DFT results

Calculations on MgPt2Si (I4/mmm, No. 139) with AM05+SOC (remark: doubtful: it includes the strain energy of another functional's geometry) yield a formation energy of -0.58 eV per atom.
With MACE-MPA-0 (machine-learned potential), we obtain for Ta2Nb3Ge (R-3m) a lowest optical phonon at the zone centre (negative if imaginary) of 70.91 cm⁻¹.
Calculations on Cd2BiSbO6 (R-3) with PBEsol yield a formation energy of -1.31 eV per atom.
Calculations on BiSbSTe2 (Cm, No. 8) (-2% uniaxial strain along [010]) with r2SCAN+D3(BJ) yield an energy relative to the unstrained cell of 2.563 meV/atom and a uniaxial stress, positive in tension of -1.345 GPa.
Calculations on CoCuSn2 (P-3m1, No. 164) with r²SCAN yield a density of states within about 0.4 eV of the Fermi level of 0.607 states/eV per atom and a highest zone-centre vibration of the computed cell of 245.1 cm⁻¹.
Calculations on Al3NP2 (P-4m2) with PET-MAD-S 1.6 (machine-learned potential) yield a lowest optical phonon at the zone centre (negative if imaginary) of 107.4 cm⁻¹, a mean lattice thermal conductivity at 300 K of 40.64 W/(m K), a lattice thermal conductivity across the c axis at 300 K of 44.95 W/(m K), a lattice thermal conductivity along the c axis at 300 K of 32.03 W/(m K) and a mean lattice thermal conductivity at 300 K with a single isotope of each element of 40.65 W/(m K).
Calculations on CsRbTeF6 (P3, No. 143) with r²SCAN yield a volume of 18.8 Å³ per atom.
Calculations on TiVS2Te2 (P-6m2, No. 187) with rVV10 yield a formation energy of -0.74 eV per atom.
With Hartree-Fock, we obtain for HgZn4Se2Te3 (R3m, No. 160) (+1.2% uniaxial strain along [11-20]) a theoretical smallest direct gap of 6.104 eV.
Calculations on CaY4Se7 (Cm) with r²SCAN yield a volume of 26.3 Å³ per atom.
Calculations on Ti4RhCu3 (P4mm, No. 99) with vdW-DF-cx yield a density of states within about 0.2 eV of the Fermi level of 0.662 states/eV per atom.
With r2SCAN-L, we obtain for RuSn2 (I4/mcm, No. 140) a density of states within about 0.4 eV of the Fermi level of 0.680 states/eV per atom.